{"compound": "SiO2-on-Si(001) system compressed by 1.5% along both in-plane axes", "system": "Si atom (bonded to 1 O at 1.66 Å and 3 Si at 2.34 to 2.38 Å; 0.8 Å into the Si from the interface) in a stack", "method": "r2SCAN ΔSCF on HSE06 geometries", "remark": "atoms' shifts narrowly missed their lab check; one small model of the interface; the frozen core made Si's shifts 12% too large in test molecules", "core-level Si 2p binding-energy shift (relative to the mean line inside the Si) [eV]": 0.97}